Task: estimate the r2SCAN result for V_Rh[0] in PtRh3Sr2 in R-3m (supercell size: 24 atoms).
Answer: density of states within about 0.4 eV of the Fermi level 0.730 states/eV per atom

Q: What does PET-MAD-S 1.6 (machine-learned potential) give for PbSn3Ba2Te6 in Cm?
A: The transverse speed of sound in a polycrystal is 1.825 km/s and the elastic Debye temperature is 182.1 K.

Task: estimate the DD-r2SCANH result for a neutral S-on-Se antisite (next to 3 Hg and 1 Zn) in HgZnSSe in Pm (32-atom cell).
Answer: calculated widest gap near the Fermi level 1.220 eV and calculated gap between filled and empty levels 1.220 eV

Task: estimate the HSE06 result for IrAgCs2Cl6 in Fm-3m.
Answer: volume 27.4 Å³ per atom

Task: estimate the r2SCAN+SOC result for AgRh2Si(1 1 0) surface in P4/mmm (4.0-Å-thick slab).
Answer: work function 4.74 eV

Q: What does PBEsol+DMFT give for the (10-10) surface of Ta2RuN3 in P-62m (4.4 Å film)?
A: The largest lasting moment of a d shell in the paramagnet is 0.585 μB, the largest instantaneous moment of a d shell is 1.711 μB and the mass enhancement of the quasiparticles is 1.357.

Task: estimate the HSE06 result for Te_S (next to 1 Cd and 3 Hg) in ordered Mg0.125Cd0.125Hg0.75S in P-42m (1 in every 16 substituted).
Answer: calculated widest gap near the Fermi level 0.879 eV and calculated gap between filled and empty levels 0.879 eV

Task: estimate the PBEsol result for Al3Ga2RuSc3 in P31m.
Answer: density of states within about 0.4 eV of the Fermi level 0.558 states/eV per atom

Task: estimate the PBEsol result for the (100) surface of NbW4Mo in Cmm2 (9.5 Å film).
Answer: density of states within about 0.2 eV of the Fermi level 0.815 states/eV per atom

Task: estimate the r2SCAN+rVV10 result for V_Cs[0] (18-fold site) in ordered Cs1.5Li1.5As in R-3m (supercell size: 32 atoms).
Answer: net spin moment of the cell 0.989 μB and largest spin moment on one atom 0.054 μB

Task: estimate the HSE06 result for the (100) surface of PbSn2Te3 in Immm (9.0 Å film).
Answer: electron affinity 3.73 eV

Task: estimate the r2SCAN result for Mn_Pt in In7Pt3 in Im-3m (1 in every 12 substituted) (remark: doubtful).
Answer: net spin moment of the cell 3.508 μB